crystal	symmetry	system	theory	remark	result
Cs2Co2O5	Cmcm	-	r2SCAN	-	largest atomic magnetic moment 2.67 Bohr magnetons; μ0M 0.00 T; lowest energy among non-FM spin configurations, referenced to FM -508 meV per magnetic atom
orthorhombic Mg4 O5 Sr1	#59	-	r2SCAN	-	density 4.08 g/cm^3; decomposition energy (negative if stable) 67 meV/atom; cohesive energy (E_coh) 5.19 eV/atom
Ag2ZnRuO4	P2/m	-	r2SCAN	-	density 7.26 g/cm^3; decomposition energy (negative if stable) 7 meV/atom; cohesive energy (E_coh) 4.02 eV/atom
CuFeO(AsO4)	C2/c	-	HSE06	-	largest atomic magnetic moment 4.05 Bohr magnetons; μ0M 0.00 T; lowest energy among non-FM spin configurations, referenced to FM -40 meV per magnetic atom
monoclinic P1 S4 Sc1	#15	-	r2SCAN+rVV10	-	V/N 23.6 A^3/atom
triclinic Cr1 F7 W1	#2	-	r2SCAN+U+rVV10	-	calculated band gap 1.64 eV
triclinic In1 O3 W1	#2	-	r2SCAN	-	V/N 13.6 A^3/atom
orthorhombic N5 Nb2 Sc1 Zn1	#62	-	r2SCAN	-	heat of formation -1.09 eV/atom
Zn2InCrS5	Cm	-	r2SCAN+rVV10	-	largest atomic magnetic moment 2.82 Bohr magnetons; μ0M 0.00 T; lowest energy among non-FM spin configurations, referenced to FM -5 meV per magnetic atom
orthorhombic O3 Zr5	#26	-	r2SCAN	-	V/N 15.5 A^3/atom
Cs2CoO3	Cmcm	-	HSE06	-	calculated minimum vertical gap between the valence and conduction bands 3.05 eV
rhombohedral Fe6 Zn1	#166	-	r2SCAN	-	net magnetic moment μ 2.28 μB per atom
tetragonal Cd1 F2 Na2 O1	#139	-	a fit to the RPA's screening (on r2SCAN's bands)	-	screening wavenumber 1.35 Å⁻¹
rhombohedral C2 Mo1 Nb1	#166	-	r2SCAN	-	net magnetic moment μ 0.00 μB per atom
cubic Fe3 Li3 Ni2 O8	#212	-	r2SCAN+U	-	bulk modulus B0 155 GPa
tetragonal Hf1 Pd1 Zr3	#107	-	r2SCAN	-	heat of formation -0.27 eV/atom
hexagonal Mn2 Mo3 O8	#186	-	r2SCAN+U	-	maximum altermagnetic spin splitting 0.10 eV; energy gain of the most stable altermagnetic configuration over the lowest non-altermagnetic one 0.0 meV per magnetic atom
rhombohedral H2 Li2 P2 Zn3	#166	-	r2SCAN	-	density 3.00 g/cm^3; decomposition energy (negative if stable) 142 meV/atom; cohesive energy (E_coh) 2.41 eV/atom
CeAgSe2	I41md	-	HSE06	-	calculated minimum vertical gap between the valence and conduction bands 1.50 eV
monoclinic Ga5 O4 Ru1	#11	-	r2SCAN	-	V/N 11.9 A^3/atom
monoclinic Mn1 Si2 Ta1	#11	no spin	r2SCAN	-	density 8.52 g/cm^3; cohesive energy (E_coh) 5.27 eV/atom; electronic density of states at the Fermi level N(EF) 0.311 per eV per atom
monoclinic Mo1 Se4	#4	-	r2SCAN+rVV10	-	density 5.44 g/cm^3; decomposition energy (negative if stable) 29 meV/atom; cohesive energy (E_coh) 3.78 eV/atom
trigonal La4 O5	#164	-	r2SCAN	-	net magnetic moment μ 0.01 μB per atom
tetragonal B1 Mn2 Pd2	#123	-	r2SCAN	not an altermagnet	current spin polarization along the optimal direction 0.00 %; maximum altermagnetic spin splitting 0.00 eV; mean altermagnetic spin-splitting energy ⟨ΔE⟩ 0.000 eV
Magnéli phase Ti6O11	-	-	r2SCAN+DMFT at 600 K	-	DMFT fractional weight of one magnetic ion species in the states at the poorer gap edge 46 %
triclinic Mo1 O7 Sc1 V1	#2	-	r2SCAN+rVV10	-	calculated band gap 3.34 eV
cubic Co1 Fe6 Pt1	#200	(312) face	r2SCAN	-	workfunction 4.19 eV
rhombohedral Ga3 Sn1 V1	#166	-	r2SCAN	-	heat of formation -0.14 eV/atom
cubic H1 Lu1 Ni3	#221	-	r2SCAN	-	modulus of rigidity (G) 61 GPa; Young modulus 163 GPa
MnCoAl2	I4/mmm	double counting: fixed, bands: pbesol, kelvin: 600	PBEsol+DMFT at 600 K with a fixed double counting, paramagnetic	-	paramagnetic DMFT band gap 0.0 eV; local magnetic moment at long times in dynamical mean-field theory 2.37 Bohr magnetons; DMFT instantaneous local magnetic moment 2.77 Bohr magnetons
tetragonal Li1 Lu1 O2	#141	compare: structure	LDA against the same structure	-	LDA energy above the lower-energy polymorph in the trial report 7 meV/atom
trigonal Bi1 In2 V9	#165	(10-10) face	r2SCAN	-	surface energy γ 1.67 J/m2